Calculated properties

rev-vdW-DF2//r2SCAN+rVV10 predicts that the reaction [C6H6N]* + Ru(acac)2(CO)2 → acac* + [C6H6N]Ru(acac)(CO)2 (Ru(acac)2(CO)2 = bis(acetylacetonato)dicarbonylruthenium) at a full inhibitor layer of aniline (bound by aniline → C6H6N* + ½ H2; 5.4 per nm²), less one molecule per cell, on Cu (111), bare (lateral cell area: 1.48 nm²) (remark: not checked against measurements; a surface atom is drawn up, over an unknown barrier; an inhibitor lifts off the surface, over an unknown barrier; from a constrained structure, not a true saddle) has a TS energy relative to separated reactants of 2.46 eV and an activation barrier from the adsorbed state of 2.96 eV. transition-state theory on HSE06-D3(BJ)//r2SCAN+rVV10 predicts that the reaction ZnEt2 → ZnEt* + Et* (ZnEt2 = diethylzinc) on amorphous Al₂O₃ with 7.2 OH/nm² (1.11 nm² supercell, gas pressure 10 Pa) (remark: r2SCAN+rVV10 missed its lab check on sticking probabilities; an approximate top, which may be no true saddle; one patch of a glass that a learned potential made; other bonds change too; the slab has a lower form; with estimated vibrations) has a log10(k/s⁻¹) from the adsorbed state at 250 °C of 1.7. rev-vdW-DF2//r2SCAN+rVV10 predicts that the reaction RuO4 → RuO3* + O* at a full inhibitor layer of butyltrihydroxysilane (bound by Si(nBu)(OH)3 → SiC4H11O3* + ½ H2; 5.1 per nm²), less one molecule per cell, on Ru (0001), bare (lateral cell area: 1.57 nm²) (remark: not checked against measurements; from a constrained structure, not a true saddle; the reference layer relaxed to a lower form; the top may be a constrained point on the way into the layer) has a TS energy relative to separated reactants of -0.10 eV and an increase in TS energy caused by the inhibitor, relative to the uninhibited surface, each at its best site of 4.44 eV. transition-state theory on r2SCAN+rVV10 gives the reaction Hf(NMe2)4 → C8H23HfN4* + H* (by C-H scission; Hf(NMe2)4 = tetrakis(dimethylamido)hafnium) at a full inhibitor layer of FC6H4NH2 (bound by FC6H4NH2 → C6H5NF* + ½ H2; 2.7 per nm²) on W (110), bare (1.48 nm² supercell, gas pressure 10 Pa) (remark: not checked against measurements; a product has no bond to the surface, and might desorb; other bonds change too; with estimated vibrations) a log10 of the back-reaction rate constant in s⁻¹ at 250 °C of -1.0.